First-principles data

- SrPb2Br5Cl (Cm), on the lattice of CaPb2Br5Cl: DFT-HSE06 computed smallest direct gap 4.358 eV
- hexagonal Ta3C2S (#194), lattice fixed to that of Ta3B2S: MS1 density of states within about 0.4 eV of the Fermi level 0.532 states/eV per atom